First-principles data

crystal, symmetry, functional, remark, magnetic moment per atom [μ_B/atom]
CdCa2As2, "Cm, #8", r2SCAN+rVV10, -, 0.00
Pb7GeTe8, "Fm-3m, #225", r2SCAN+rVV10, -, 0.00
Rb2Sb2Te5, "P-1, #2", r2SCAN+rVV10, -, 0.00
SnLi2SiS4, "I-42m, #121", r2SCAN+rVV10, -, 0.00
Cd4Te2SeS, "I-42m, #121", r²SCAN, -, 0.00
Al5Rh4Fe, "P4/mmm, #123", r²SCAN, the magnetic order is undecided, 0.00
Rb2LiAlF6, Fm-3m, r²SCAN, -, 0.00
vanadium aluminum carbide MAX phase, "P63/mmc, #194", r²SCAN, -, 0.00
CuGdBaTe3, "Cmcm, #63", r²SCAN, the magnetic order is undecided, 0.00
chalcopyrite silver aluminum sulfide, -, r2SCAN+rVV10, -, 0.00
Fe5ZrSi3, "P4/mmm, #123", r²SCAN, -, 0.00
GaCo2Nd2, "Immm, #71", r²SCAN, 4f moments left out, 0.48
Lu4Zr3O12, P-1, r²SCAN, -, 0.00
Nb2LiO5, "Cc, #9", r²SCAN, -, 0.00
CoMn3Pr2Ge4, "P-4m2, #115", r²SCAN, 4f moments left out, 0.45
GaCoFe3, "R-3m, #166", r²SCAN, -, 1.84
GaFe3Si2, "P212121, #19", r2SCAN+rVV10, -, 0.73
stannite GaZn2CuSe4, -, HSE, -, 0.00
SnMg2Sc, "P4/mmm, #123", r²SCAN, -, 0.00
VNb3O8, "Cm, #8", r²SCAN, -, 0.00
HgAg2SiSeS3, "Pmn21, #31", r²SCAN, -, 0.00
BaAlF5, P212121, r²SCAN, -, 0.00
CdSiAsP, "I212121, #24", HSE, -, 0.00
antiperovskite La3InN, Pm-3m, r²SCAN, -, 0.00
Sn3PdSr, "I4mm, #107", r²SCAN, -, 0.00
Ni8YCa3, "R3m, #160", r²SCAN, the magnetic order is undecided, 0.11
GdLiCl4, "I41/a, #88", r2SCAN+rVV10, the magnetic order is undecided, 1.17
CoSc5, "C2/m, #12", r²SCAN, -, 0.15
CaBa2B6O12, "R-3, #148", r²SCAN, -, 0.00
Na2KBO3, "Pmmn, #59", r²SCAN, -, 0.00
CaLiI3, "R-3, #148", r2SCAN+rVV10, -, 0.00
antiperovskite ZnCo3N, -, r²SCAN, -, 0.71